According to r2SCAN+rVV10, a gain peak (mostly the P-H stretch of PH2 bonded to Si) in the infrared difference spectrum (after less before, reacting groups only, field normal to the surface, 20 cm-1 line width) of the step PH3(g) → PH2* + H* (at the two atoms of one dimer (bare Si and bare Si)) on clean 2×1-reconstructed Si(001) surface (supercell cross-section 2.4 nm²) (remark: not checked against measurements; this method's intensities are noisy on Si and Ge, and weak ones by twofold or more; the product may have lower forms) has an infrared intensity gained (per cell, as that of one line of the same height) of 2.9 km/mol.

At the r2SCAN+rVV10 level, a gain peak (mostly the antisymmetric Si-O stretch of O bonded to two Si) in the infrared difference spectrum (after less before, reacting groups only, field normal to the surface, 20 cm-1 line width) of the step O-H* + SiH2I2 → O-SiH2I* + HI on amorphous SiO2 surface model (OH coverage = 4.1 nm⁻²) (supercell cross-section 1.5 nm²) (remark: not checked against measurements; one small patch, and a learned potential made the glass; the product may have lower forms) shows an infrared intensity gained (per cell, as that of one line of the same height) of 130 km/mol.